Simulation summary

LaNiCuGa [R3m], (11-20) slab, 10.5 Å thick film; DFT (LDA); density of electronic states g(E) within roughly 0.2 eV on either side of the Fermi level: 0.838 states/eV per atom
Ti4RhCo [P4/mmm], (110) slab, 8.5 Å thick film; DFT (r2SCAN); density of electronic states g(E) within roughly 0.2 eV on either side of the Fermi level: 0.854 states/eV per atom; spin polarization P close to the Fermi level: 5.25 %; maximum spin magnetic moment on a single atom: 1.359 Bohr magnetons
TaVWSi6 [Fmm2]; rMS-RPBEl; density of electronic states g(E) within roughly 0.2 eV on either side of the Fermi level: 0.302 states/eV per atom
Co3Cu [P4/mmm], (110) slab, 3.5 Å thick film; PBEsol+DMFT; largest long-lived d-shell local moment in the paramagnetic state: 1.286 Bohr magnetons; maximum short-time (τ = 0) d-shell moment: 1.765 Bohr magnetons; mass enhancement factor: 3.908